## perovskite-type SrTiO₃, C2/m phase under (111) epitaxial strain to match LaNiO₃
r²SCAN+rVV10 results
remark: not checked against measurements
share of O in the valence band edge: 0.98
share of Ti in the conduction band edge: 0.93

## rutile cell of 8 TiO₂ formula units in which hafnium replaces 1 of the titanium atoms, biaxially strained (110) film, ε = 0%, space group C2/m
r²SCAN+rVV10 results
remark: not checked against measurements; for one orientation of the dopants
share of O in the valence band edge: 0.98
share of Ti in the conduction band edge: 0.95